Computed values

At the r2SCAN+rVV10 level, the CoGa (110)/VN (100) interface shows a separation work of 1.80 J m-2, a shortest nearest-neighbor distance across the interface of 1.89 Å and a work function of CoGa minus that of VN of 1.22 eV. According to r2SCAN+rVV10, the Y₅Si₃ (10-10)/TiN (100) interface has a separation work of 1.68 J m-2, a shortest nearest-neighbor distance across the interface of 2.31 Å and a work function of Y₅Si₃ minus that of TiN of 0.177 eV. According to r2SCAN+rVV10, the Al (100)/Ba₂NF (10-14) interface (remark: this method failed a lab check: work of separation) has a separation work of 1.50 J m-2. At the r2SCAN+rVV10 level, the CdTe (110)/Ba₂ZnN₂ (110) interface, lattice match 2 shows a separation work of 0.670 J m-2, a shortest nearest-neighbor distance across the interface of 2.27 Å and an interface dipole Δ of 1.94 eV.